With PBE0+D4, we obtain for the rhombohedral ZnGaInO$_{4}$ (11-20) surface in R3m (6.7 Å thin film) an electron affinity of 3.98 eV. With PBEsol, we obtain for the orthorhombic SnS (010) surface in Pnma (4.0 Å thin film) an electron affinity of 3.97 eV. When SnS (Pnma) is measured, the electron affinity is 3.65 eV (single crystal, 300 K, XPS and IPES). Calculations on the (100) surface of stishovite (SiO2) in P42/mnm (6.4 Å film) with LDA yield an electron affinity of 4.31 eV. When SiO2 (amorphous) is measured, the electron affinity is 0.9 eV (300 K, approximate). With HSE06@PBE, we obtain for a 2D slab of monoclinic MoWS$_{4}$ in C2/m (2-layer-thick film) an electron affinity of 3.77 eV. With PBE, we obtain for a 2D slab of Hf$_{3}$Se$_{5}$S an electron affinity of 4.94 eV. With PBEsol, we obtain for the monoclinic AlBN$_{2}$ (010) surface in Cm (5.3 Å thin film) an electron affinity of 3.15 eV. Calculations on the trigonal AlInPSb (11-20) surface in P3m1 (8.6 Å thin film) with PBE yield an electron affinity of 3.91 eV. Calculations on a 2D slab of monoclinic PtZrS$_{2}$Se$_{2}$ in Pm (2-layer-thick film) with rev-vdW-DF2 (remark: doubtful) yield an electron affinity of 4.97 eV. Calculations on the (10-10) surface of Ga5AlN6 in P31m (9.6 Å film) with PBE yield an electron affinity of 3.99 eV. Calculations on the trigonal Cd$_{2}$STe (11-20) surface in P3m1 (6.5 Å thin film) with PBE yield an electron affinity of 3.75 eV. With PBEsol, we obtain for the trigonal BiZnHgBr (11-20) surface in P3m1 (7.0 Å thin film) an electron affinity of 4.09 eV. With PBE+D3(BJ), we obtain for a sheet of 3R-MoS2 in R3m (3 layers) (remark: doubtful) an electron affinity of 4.16 eV. In the lab, MoS2 (P63/mmc) shows an electron affinity of 4 eV.